First-principles data

At the PBE+D3(BJ) level, SnMoS4 in P21/m (-1% biaxial strain in the (001) plane) shows a volume of 19.6 Å³/atom.